Calculated properties

Compound, Space group, Case, Functional, Remark, Result
Ga3BP3As, "Amm2, no. 38", -, MGGAC, -, hole mass (harmonic mean over directions) 0.261 m_e
HfCaSiO5, "C2/c, no. 15", -, DFT-PBEsol, -, electron effective mass 0.55 electron masses
Sn3ZnO4, "Pmm2, no. 25", -, CAM-B3LYP, -, calculated band gap 3.47 eV
SrGa2O4, Fd-3m, -, DFT-PBEsol, -, hole mass (harmonic mean over directions) 2.638 m_e; shear modulus (Hill average) 27.13 GPa; Young's modulus (Hill average) 76.65 GPa; elastic constant C11 156.0 GPa; elastic constant C12 141.3 GPa
NiVBaP2, "I-4m2, no. 119", "biaxial ε∥ = +1.6%, (110) plane", DFT-r2SCAN, -, "density of states within about 0.2 eV of the Fermi level 0.349 states/eV per atom; spin polarisation near the Fermi level 53.27 %; largest spin moment on one atom 1.294 μB; energy relative to the unstrained cell 4.759 meV/atom; mean in-plane stress, positive in tension 2.362 GPa"
ordered CdSe0.8Te0.2, "R3m, no. 160", -, DFT-PBEsol, -, elastic constant C44 12.84 GPa; Poisson's ratio (Hill average) 0.364; longitudinal speed of sound in a polycrystal 3.475 km/s; transverse speed of sound in a polycrystal 1.607 km/s; elastic Debye temperature 174.8 K
HgK2SiSe4, "I-42m, no. 121", +1.2% strain applied along the [001] axis, PET-MAD-S 1.6 (machine-learned potential), -, "energy relative to the unstrained cell 0.855 meV/atom; uniaxial stress, positive in tension 0.838 GPa"
Al5Ga2P4Sb3, "R3m, no. 160", "biaxial ε∥ = +3%, (11-20) plane", SevenNet-l3i5 (machine-learned potential), -, lowest optical phonon at the zone centre (negative if imaginary) 33.54 cm⁻¹
AlGa3BP5, "R3m, no. 160", -, GFN1-xTB (tight binding), -, lowest optical phonon at the zone centre (negative if imaginary) 55.70 cm⁻¹
InNaTe2, "C2, no. 5", -, DFT-PBEsol, -, formation energy -0.51 eV per atom
ordered Al0.75Ga0.25P0.5As0.5, "Amm2, no. 38", "uniaxial ε_[100] = +1.6%, ε⊥ = 0", r2SCAN+D3(BJ), -, calculated smallest direct gap 1.675 eV
BaNa4As2, "R-3m, no. 166", -, evGW@r2SCAN, -, calculated smallest direct gap 1.328 eV
TaN2F4, P-1, on the lattice of VN2F4, rVV10, -, density of states within about 0.2 eV of the Fermi level 0.067 states/eV per atom
RuLi, "P-6m2, no. 187", -, AM05, -, volume 13.1 Å³ per atom
HgCu2GeTe2SSe, "Cm, no. 8", +1.2% strain applied along the [001] axis, DFT-r2SCAN, -, lattice constant a 8.370 Å; lattice constant b 8.398 Å; lattice constant c 7.116 Å; density 6.328 g/cm³; mean distance to the nearest neighbour 2.432 Å; shortest distance from Ge to its first shell of neighbours 2.294 Å
SnTaSSe3, "P3m1, no. 156", applied [11-20]–[1-100] shear of +1.5%, HSE06+D3(BJ), -, density of states within about 0.2 eV of the Fermi level 0.280 states/eV per atom; energy relative to the unstrained cell 0.756 meV/atom; shear stress 0.769 GPa
Ba2MgAu, P3m1, -, DFT-r2SCAN, -, "resistivity times mean free path, ρλ (along c) 18.91 10⁻¹⁶ Ω m²"
Cd2Zn5S7, R3m, -, HSE12s, -, calculated smallest direct gap 2.681 eV
Zn4SSe2Te, R3m, -, optB88-vdW, -, calculated band gap 0.29 eV
Rb2PdF2IBr, Pm, -, DFT-r2SCAN, -, electron effective mass 1.01 electron masses
PSeCl, "P3m1, no. 156", -, r2SCAN+D3(BJ), without LO-TO splitting, highest zone-center phonon 395 cm⁻¹
In2SeS, Cm, -1% uniaxial strain along [010], rev-vdW-DF2, -, volume 25.5 Å³ per atom
ZnIn2Ba3, "P4/mmm, no. 123", -, DFT-PBEsol, -, shear modulus (Hill average) 13.92 GPa; Young's modulus (Hill average) 35.18 GPa; elastic constant C11 33.40 GPa; elastic constant C12 16.78 GPa; elastic constant C13 22.39 GPa; elastic constant C33 34.96 GPa
2H-WS2, "P63/mmc, no. 194", -, DFT (LDA), -, lowest optical phonon at the zone centre (negative if imaginary) 28.57 cm⁻¹
GaLaSe2, "P21, no. 4", -, DFT-PBEsol, without LO-TO splitting, highest zone-center phonon 222 cm⁻¹
Zn2GaGe, "R3m, no. 160", -, DFT-r2SCAN, doubtful, mean distance to the nearest neighbour 2.619 Å
Nb4Se3S, P-6m2, at 10 GPa, DFT-PBEsol, "doubtful: the average over energy may be far from the value at the Fermi level itself, and can even change the other way", density of states within about 0.2 eV of the Fermi level 0.507 states/eV per atom
XeF2, "I4/mmm, no. 139", -, MGGAC, -, calculated band gap 4.06 eV
Sc2Se2Te, "Immm, no. 71", -, MACE-MPA-0+D3(BJ) (machine-learned potential), -, bulk modulus 41 GPa
NiBaBr6, "R-3m, no. 166", -, DFT-HSE06, without LO-TO splitting, highest zone-center phonon 284 cm⁻¹
CdIn2SnO6, R3, -1.5% uniaxial strain along [1-100], DFT-PBEsol, -, "energy relative to the unstrained cell 1.536 meV/atom; uniaxial stress, positive in tension -2.541 GPa"
ordered Cd0.25Hg0.5Zn0.25Te, "P-4m2, no. 115", "biaxial ε∥ = +2%, (110) plane", Stillinger-Weber (force field), without LO-TO splitting, highest zone-center phonon 253 cm⁻¹